DFT results

According to r²SCAN, Mg3TaPt12 (P4/mmm) has a magnetic moment per atom of 0.00 μB/atom.

According to r²SCAN, Mg₃₁Pd₂Zr₁₅O₆₄ (P1, no. 1) has a volume per atom of 12.8 Å³ per atom.

According to r²SCAN, Mo₂OS₃ (Cm, no. 8) has a magnetic moment per atom of 0.00 μB/atom.

At the r2SCAN+rVV10 level, Sc₂HfTe₂ (I4/mmm, no. 139) shows a crystal density of 6.66 g/cm3, an energy above the lowest-energy combination of other phases of 207 meV per atom, a cohesive energy Ec of 4.91 eV atom⁻¹ and a total density of states (TDOS) at EF of 0.70 per eV per atom.